Formula & Space group & Case & Method & Remark & Surface energy [J/m²] \\
\hline
(0001) WCa3N3 surface & P63/m, #176 & 10.0 Å film & HSE06 & doubtful: it includes the strain energy of another functional's geometry & 0.5 \\